compound  symmetry  case  observed  method  remark  result
PdPb2  #140  (1 0 0) facet, 10.3 Å slab  -  r²SCAN  -  average nearest-neighbour interatomic distance 2.838 Å; distance between the top and bottom atomic planes of the slab 9.174 Å; minimum atomic pair distance r_min 2.803 Å
LaSc3O6  #146  -  -  HSE06  -  ΔHf -3.70 eV atom⁻¹
Sr2IrInO6  #12  neutral oxygen vacancy (V(O)) (4-fold site), 30-atom supercell, elemental reference states  -  vdW-DF2  doubtful: it includes the strain energy of another functional's geometry  E_f 3.09 eV
Cs2PoAt6  #225  (1 1 1) facet, 20.7 Å slab  -  HISS  -  computed direct gap Eg,dir 1.994 eV
Si4Ge3Sn  #35  substitutional cobalt on the silicon site (Co(Si)) (next to 1 Ge, 2 Si and 1 Sn), substituted fraction x = 1/16  -  r²SCAN  -  M_tot per cell 1 Bohr magnetons; maximum local spin moment 1.079 Bohr magnetons
KAlTi2O6  #15  -  -  PBEsol  -  min. optical phonon freq. at Γ (imag. as negative) 44.63 cm⁻¹; mean high-frequency relative permittivity 3.543; isotropically averaged refractive index n(λ → ∞) 1.882
CsPbI3 (cesium lead iodide)  #63  -  -  HSE06  -  computed largest spacing between adjacent energy levels near the Fermi level 3.092 eV; computed HOMO-LUMO gap 3.092 eV
PtCo2Rh3Al6  #65  -  -  LDA  -  D(E) averaged from about 0.4 eV below to about 0.4 eV above EF 0.483 states/eV per atom; maximum local spin moment 0.000 Bohr magnetons
Ru3Ir2NiAl2  #123  (1 1 0) facet, 5.8 Å slab  -  r²SCAN  -  average nearest-neighbour interatomic distance 2.518 Å; distance between the top and bottom atomic planes of the slab 4.186 Å; minimum atomic pair distance r_min 2.407 Å
LaAl2C2  #164  neutral lanthanum vacancy (V(La)), 30-atom simulation cell  -  MS-PBEl  -  D(E) averaged from about 0.4 eV below to about 0.4 eV above EF 0.176 states/eV per atom
K2SrBe2F8  #166  substitutional gallium on the beryllium site (Ga(Be)), substituted fraction x = 1/8  -  r²SCAN+D3(BJ)  -  M_tot per cell 1 Bohr magnetons
spinel silicon nitride  -  substitutional niobium on the silicon site (Nb(Si)) (6-fold site), doped with 4.17% niobium  -  MVS  -  M_tot per cell 1.005 Bohr magnetons; maximum local spin moment 0.713 Bohr magnetons
LaNi2Ga  #166  (11-20) facet, 12.4 Å slab  -  r²SCAN+rVV10  -  WF 3.63 eV
Pt4Cu5  #139  (1 0 0) facet, 11.8 Å slab  -  r²SCAN  -  surface energy γ 2.00 J m-2
LiLa2FeO6  #148  substitutional barium on the lanthanum site (Ba(La)), substituted fraction x = 1/8  -  OFR2  not the ground state  computed largest spacing between adjacent energy levels near the Fermi level 0.725 eV; computed HOMO-LUMO gap 0.000 eV
1T-VS2  P-3m1  Sb substituting for V, 1 in 9  -  LDA  -  D(E) averaged from about 0.4 eV below to about 0.4 eV above EF 0.716 states/eV per atom; M_tot per cell 0.009 Bohr magnetons; maximum local spin moment 0.011 Bohr magnetons
HfS2Br2  C2/m  sheet, 2 layers  -  r²SCAN+D3(BJ)  -  cleavage energy Ecl 0.24 J m-2
La9Co2NiBi3  P-3m1  -  -  PBEsol  -  ΔHf -0.47 eV atom⁻¹
Ga3Al2NP4  -  (010) film, about 8 Å thick (on the ordered crystal's own axes)  -  LDA  -  computed direct gap Eg,dir 1.512 eV
RaAg2SiSe4  #23  -  -  r²SCAN  -  mean atomic volume 27.5 A^3/atom
In6Ga2PtO8  Fm-3m  -  -  r²SCAN+rVV10  -  computed largest spacing between adjacent energy levels near the Fermi level 0.981 eV; computed HOMO-LUMO gap 0.981 eV
InGa4P2As3  #119  (1 0 0) facet, 6.0 Å slab  -  HSE06  -  surface energy γ 0.75 J m-2
Rb2TcBr2I4  #12  (0 0 1) facet, 6.3 Å slab  -  r²SCAN  doubtful: a label or description may not fit the structure that was computed  WF 5.34 eV
BaHfS3 (barium hafnium sulfide)  #167  (10-10) facet, 4.1 Å slab  -  PBEsol  -  IP 6.23 eV
2H-ScCuO2  #194  substitutional platinum on the copper site (Pt(Cu)), substituted fraction x = 1/8  undoped ScCuO2 (phase not stated): optical gap 3.3 eV  HSE06  -  computed largest spacing between adjacent energy levels near the Fermi level 1.747 eV; computed HOMO-LUMO gap 0.527 eV; M_tot per cell 1 Bohr magnetons; maximum local spin moment 0.318 Bohr magnetons
Ta5Nb2Ni6  -  slab cut parallel to the (10-11) plane, ~8 Å thick, indexed on the ordered crystal's axes, outermost Nb replaced by Mo  -  PBEsol  -  D(E) averaged from about 0.2 eV below to about 0.2 eV above EF 1.076 states/eV per atom
GeSi5  #3  neutral silicon vacancy (V(Si)) (site 5 of 5), 48-atom host supercell, Ge-rich regime  -  r²SCAN  -  E_f 3.86 eV
Rb2GeCl4Br2  #139  substitutional tellurium on the chlorine site (Te(Cl)), substituted fraction x = 1/16  -  r²SCAN  -  M_tot per cell 1 Bohr magnetons; maximum local spin moment 0.459 Bohr magnetons
Ge2STe  #11  (0 1 0) facet, 10.0 Å slab  -  PBEsol  -  E_vac − E_CBM 4.28 eV
BaTiN2  #129  -  -  DD-RSH-CAM  -  computed largest spacing between adjacent energy levels near the Fermi level 2.075 eV; computed HOMO-LUMO gap 2.075 eV
HgZn3Se2Te2  #160  -  -  PBEsol  -  ΔHf -0.39 eV atom⁻¹
AlB5N6  #5  -  -  HSE06  -  mean atomic volume 6.5 A^3/atom